Computed values

At the LDA level, SnPb3Si4C5Ge3 (Pm) (remark: doubtful: it includes the strain energy of another functional's geometry) shows a Sn4Si4C5Ge3–Pb4Si4C5Ge3 mixing energy (Pm endmembers as reference) of -8.766 meV atom⁻¹.